Task: estimate the r²SCAN result for rhombohedral ordered In0.5Ga0.5P0.5Sb0.5 (R3m) (under uniaxial strain of +3% in the [11-20] direction).
Answer: mean transverse strain ε_trans -0.728 %

Q: What does HSE give for rhombohedral Y6WO12 (R-3) (under uniaxial strain of -1% in the [0001] direction)?
A: The mean transverse strain ε_trans is 0.270 %.

Task: estimate the r²SCAN result for rhombohedral In3GaBSb5 (R3m) (under uniaxial strain of -3% in the [0001] direction).
Answer: mean transverse strain ε_trans 0.820 %

Q: What does r²SCAN give for boron oxide-I (under uniaxial strain of -3% in the [0001] direction)?
A: The mean transverse strain ε_trans is 0.189 %.

Task: estimate the r²SCAN result for In2Ga5PSb6 (R3m) (+2.4% uniaxial strain along [0001]).
Answer: mean transverse strain ε_trans -0.470 %

Task: estimate the HSE result for chalcopyrite zinc germanium phosphide (I-42d) (under uniaxial strain of +2% in the [110] direction).
Answer: mean transverse strain ε_trans -0.458 %

Task: estimate the r²SCAN result for Mo2Ru3 (P3m1) (+1.5% uniaxial strain along [0001]).
Answer: mean transverse strain ε_trans -0.366 %

Task: estimate the r²SCAN result for anti-K2NiF4-type K4OBr2 (under uniaxial strain of +1% in the [110] direction).
Answer: mean transverse strain ε_trans -0.280 %

Q: What does r²SCAN give for tetragonal V3Se (I-42m) (under uniaxial strain of +1.5% in the [001] direction)?
A: The mean transverse strain ε_trans is -0.514 %.

Task: estimate the r²SCAN result for rhombohedral VFe4AlSi2 (R3m) (under uniaxial strain of -1.6% in the [0001] direction).
Answer: mean transverse strain ε_trans 0.407 %

Q: What does r²SCAN give for tetragonal Ti5TaSb2 (P-4m2) (under uniaxial strain of +2% in the [001] direction)?
A: The mean transverse strain ε_trans is -0.531 %.

Task: estimate the r²SCAN result for trigonal Pt2In3 (P-3m1) (under uniaxial strain of -1.5% in the [0001] direction).
Answer: mean transverse strain ε_trans 0.578 %